First-principles data

Ge34Sb5 [P-1]
functional: r2SCAN+rVV10
volume per atom: 24 Å³ per atom

Co3Ga2 [P4/mmm]
functional: r2SCAN
volume per atom: 12 Å³ per atom

CsNaAgSeCl [Cmc21]
functional: r2SCAN+rVV10
volume per atom: 29 Å³ per atom

SrCa7PbCu7F32 [P2]
functional: r2SCAN+U
volume per atom: 13 Å³ per atom

CdPtO2(OH)2 [C2/m]
functional: r2SCAN+rVV10
volume per atom: 11 Å³ per atom

KSiTe2 [I-42m]
functional: r2SCAN+rVV10
volume per atom: 41 Å³ per atom

Tc3Co [Pmmn]
functional: r2SCAN
volume per atom: 13 Å³ per atom

Hf12N13 [R-3]
functional: r2SCAN
volume per atom: 12 Å³ per atom

Sr2La2As3 [R-3m]
functional: r2SCAN+rVV10
volume per atom: 35 Å³ per atom

SrLa5ZnW2O13Cl5 [P-1]
functional: r2SCAN+rVV10
volume per atom: 15 Å³ per atom

NiMoO4 [P2/c]
functional: r2SCAN+U+rVV10
volume per atom: 12 Å³ per atom

SnGe2Si [I-42d]
functional: r2SCAN
volume per atom: 25 Å³ per atom

KHf2Se4 [Cmcm]
functional: r2SCAN+rVV10
volume per atom: 29 Å³ per atom

ZnInAlO4 [Cmcm]
functional: r2SCAN
volume per atom: 12 Å³ per atom

Zr2Co3Al [P4332]
functional: r2SCAN
volume per atom: 15 Å³ per atom

Zr4Ru3Si [Im-3m]
functional: r2SCAN
volume per atom: 18 Å³ per atom